DFT results

At the ωB97M-V//ωB97X-D3(BJ) level, the product complex of the gas-phase ligand exchange Ir(Me-amd)(CO)2 + Zn(C2H5)2 → Ir(C2H5)(CO)2 + Zn(Me-amd)(C2H5) (singlet; Me-amd: N,N'-dimethylacetamidinate) (remark: not checked against measurements) shows a ΔH_298 with respect to the isolated reactants of -122.2 kJ/mol.
At the PBE0-D3(BJ)//ωB97X-D3(BJ) level, the reactant complex of the gas-phase ligand exchange MoO2F2 + Al(N(CH3)2)3 → MoO2(N(CH3)2)F + Al(N(CH3)2)2F (singlet) (remark: not checked against measurements) shows a ΔH_298 with respect to the isolated reactants of -156.7 kJ/mol.